Simulation summary

## AgCu2AsTe4 (space group I-42m)
r²SCAN+rVV10 results
R at λ = 450 nm: 36 %
R at λ = 550 nm: 41 %
R at λ = 633 nm: 41 %
R at λ = 650 nm: 40 %